Calculated properties

With r2SCAN meta-GGA, we obtain for an O atom (bonded to 1 In and 2 Ga at 1.83 to 2.10 Å) (the higher in coupling of 2 such) in amorphous InGaZnO₄ with a low mass density of 4.75 g cm⁻³ (defect-free, quenched sample 6) (remark: such values missed their lab check; a learned potential made the glass) a C_Q (e²qQ/h) of ¹⁷O of 5.36 MHz and a quadrupolar asymmetry of 0.35.